First-principles data

Task: estimate the BEEF-vdW on rev-vdW-DF2 geometries result for an ordered monolayer of the silanetriol C8H20O3Si (O-H* + R-Si(OH)3 → O-Si(OH)2R* + H2O, R = octyl) on β-Si3N4(0001) with surface densities of 6.0 nm⁻² for OH and 6.0 nm⁻² for NH (remark: this kind of calculation missed its lab check; the silanes aren't cross-linked).
Answer: optimal packing density in terms of energy per molecule, comparing 2 and 4 2.00 molecules/nm²

Task: estimate the PBEsol ΔSCF on r2SCAN+rVV10 geometries result for an Al atom (bonded to 3 C, and to O of the surface) of intact adsorbed AlMe3 on clean amorphous InGaZnO4 surface (coverage 0.86 per nm²) (remark: its lab check passed, but had no case like this; one small patch, and a learned potential made the glass; its calibration, in a metal, may not carry over; at best metastable, as a reacted form is lower).
Answer: Al 2p3/2 XPS binding energy referred to the vacuum level of the surface before adsorption and calibrated to a single measured peak 78.67 eV

Q: What does HSE give for a silicon dangling bond (three carbon neighbors) with added hydrogen near the interface between Al2O3 and the (0001) face of 4H-SiC (0.9 Å into the 4H-SiC from interface 1, the Si face, (0001), of 4H-SiC against Al2O3) (remark: one site in one model; a lower structure may be missing; this method missed its lab check)?
A: The E_bind of H (isolated-atom reference, positive = stable against loss of the atom), same charge 0 with and without the atom is 3.74 eV, the energy gained on binding a free H atom with the Fermi level at the top of the 4H-SiC valence band is 2.08 eV, the binding energy relative to an isolated H atom with the Fermi level at midgap of 4H-SiC (positive = bound) is 3.65 eV and the hydrogen binding energy referenced to the isolated atom in the n-type limit (Fermi energy at the CBM of 4H-SiC, positive if favorable) is 3.12 eV.

Q: What does r2SCAN ΔSCF on r2SCAN+rVV10 geometries give for a C atom (bonded to H, 2 C and Mg; C-C 1.40 to 1.45 Å, C-Mg 2.50 Å) of intact adsorbed MgCp2 on bare α-Al2O3(0001) (coverage 0.73 per nm²) (remark: its lab check passed, but had no case like this; partly dissociated, with a bond stretched by over 18%)?
A: The C 1s XPS binding energy referred to the vacuum level of the surface before adsorption and calibrated to a single measured peak is 288.81 eV.

Q: What does r2SCAN+rVV10 give for a 3-atom Mn cluster on monolayer WSe2 (unreacted with the surface) (remark: this method missed its lab check; the heaped form may be barely stable, or a saddle)?
A: The energy of the heaped or upright form less the flat-lying form is 0.21 eV.

Task: estimate the r2SCAN+rVV10//rev-vdW-DF2 result for RuF5* → RuF4* + F* on the Al-terminated RuAl(100) surface (remark: this method puts whole depositions too far uphill).
Answer: ΔEr (each adsorbed species calculated separately) -1.80 eV

Q: What does transition-state theory on r2SCAN+rVV10 give for the reaction Ru(EtCp)2 → C14H17Ru* + H* (by C-H scission; Ru(EtCp)2 = bis(ethylcyclopentadienyl)ruthenium) at a full inhibitor layer of 3-hexyne (bound by hexyne → C6H9* + ½ H2; 3.4 per nm²), less one molecule per cell, on bare W(110) surface (1.48 nm² cell, gas at 10 Pa) (remark: not checked against measurements; with estimated vibrations)?
A: The Ea(from adsorbed state, 250 °C) in the Arrhenius rate law is 0.72 eV, the log10 of the forward prefactor in s⁻¹ at 250 °C, with the adsorbed state as the initial state is 12.6, the common logarithm of the forward reaction rate coefficient (per second, from the adsorbed state) at 250 °C is 5.7, the log10(k_−1/s⁻¹) for the reverse step at 250 °C is -1.9 and the lg of the reactive collision probability at the surface at 250 °C is -5.0.

Task: estimate the HSE06 ΔSCF on r2SCAN geometries result for an In atom (with a share of the trapped electrons; neighbours O at 2.14, 2.17, 2.22 and 2.24 Å; nearest metal In at 2.90 Å; 4.18 Å from the defect) at interstitial H (charge -1; as a hydroxyl; nearest metals Zn at 2.2 Å, Zn at 2.7 Å, In at 2.7 Å, Zn at 2.7 Å and Zn at 2.8 Å) in a-InGaZnO (In:Ga:Zn = 1:1:4) (remark: not checked against measurements; a learned potential made the glass; it may ionize in a larger cell; metals trap two of the electrons, and in HSE06 such forms are almost never as stable as charge +1; without the cell's charged background, about 0.2 eV higher per unit of positive charge).
Answer: In 3d chemical shift in binding energy, referenced to the average of all In sites in the defect-free film -0.78 eV

Task: estimate the optB88-vdW//rev-vdW-DF2 result for SiBr2N(CH3)2 adsorbed on Si-terminated NbSi2(10-12) (remark: the same calculation in rev-vdW-DF2 missed its lab check; some starts fell apart, so it may be short-lived).
Answer: formation energy relative to CH4(g), NH3(g), SiH4(g), HBr(g) and H2(g) -1.95 eV

Task: estimate the rev-vdW-DF2 on r2SCAN+rVV10 geometries result for one NO molecule in Si40C44H60 model of a-SiC:H at 42 at% H (at one cell's lowest site, centred 2.11 Å from the nearest atom of the undisturbed glass, closest contact N to H 1.88 Å) (remark: not checked against measurements; the glass is a bond-switching model; the search can miss sites where the gas takes an electron or reacts).
Answer: E(host + dissolved gas) − E(host) − E(free gas) -0.23 eV

Q: What does r2SCAN-D4/SMD//B3LYP-D4 with no outer waters give for the aqueous conversion of [Cu(C3H4N2)(H2O)3]⁺ (roughly seesaw, singlet, ligand bound by 1 ring N, protonated at ring N) to [Cu(C3H4N2)(H2O)]⁺ (linear, singlet, ligand bound by 1 ring N, protonated at ring N) (balanced by liquid water; ligand, in any protonation state: pyrazole) (remark: not checked against measurements)?
A: The ΔG⦵ at 25 °C is -1.5 kJ mol⁻¹.

Task: estimate the rev-vdW-DF2 result for I/θ-CuAl2(001) adlayer system with atomic I on the Al termination (1.46 nm² cell).
Answer: φ (coverage 4.1 nm⁻²) 4.70 eV, mean net charge per adsorbate from Bader analysis, coverage 4.1 per nm² -0.70 e, φ (coverage 4.8 nm⁻²) 4.54 eV, mean net charge per adsorbate from Bader analysis, coverage 4.8 per nm² -0.70 e, φ (coverage 5.5 nm⁻²) 4.56 eV and mean net charge per adsorbate from Bader analysis, coverage 5.5 per nm² -0.68 e

Task: estimate the ωB97M-V//ωB97X-D3(BJ) result for gaseous GeH(NMe2)2 (name: bis(dimethylamido)hydridogermanium).
Answer: energy change of the cation on relaxation from the neutral geometry -1.01 eV and ΔE for anion relaxation from the neutral equilibrium structure -0.85 eV

Q: What does r2SCAN + a Boltzmann size-effect model give for Li2AuGa (F-43m) ((111) top surface, current along [10-1], single crystal with fully diffuse surfaces) (remark: not checked against measurements; its bulk resistivity comes from a calculation that missed its lab check)?
A: The thin-film resistivity at 295 K and 5 nm thickness is 17.1 uOhm cm, the thin-film resistivity at 295 K and 10 nm thickness is 12.8 uOhm cm and the thin-film resistivity at 295 K and 20 nm thickness is 10.5 uOhm cm.

Task: estimate the RPBE//r2SCAN+rVV10 result for the reaction H* + H* → H2(g) (recombinative desorption) at two neighbouring atoms of a step's edge (Si-H and Ge-H) on H-passivated Si(001)-(2×1) with nonrebonded SB step edges (4.73 nm² cell) (remark: r2SCAN+rVV10 missed its lab check on barriers; a spin crossing wasn't calculated; a state with two lone dangling bonds may have a lower, spin-polarized form; includes a rearrangement after desorption).
Answer: energetic span of the reaction path, desorption included (largest rise from any state to a later one) 1.96 eV

Task: estimate the rev-vdW-DF2 result for C2H2 adsorbed on the (110) facet of Mo5Si3 with Si as the terminating layer (remark: this method missed its lab check).
Answer: adsorption energy ΔE_ads (exothermic negative) -2.72 eV and energy of formation from CH4(g) and H2(g) 1.78 eV